DFT results

| crystal | symmetry | system | method | formation energy [eV/atom] |
|---|---|---|---|---|
| Ba3SrTi4O12 | R3m | no spin | r2SCANh | -3.4 |
| W3Mn3C | Fd-3m | - | DFT-r2SCAN | 0.0 |